[r2SCAN] manganese bromide MnBr2 (P-31m, trigonal): maximum magnetic moment on an individual atom = 4.48 μ_B, Js = 0.25 T, energy advantage of parallel spin alignment over the best alternative arrangement = -49 meV per magnetic atom; vs observed: MnBr2 (CdI2 type, P-3m1): ordered moment = 5 μB (for Mn)
[r2SCAN+U] lithium iron oxide LiFeO2 (Immm, orthorhombic): theoretical smallest direct gap = 2.40 eV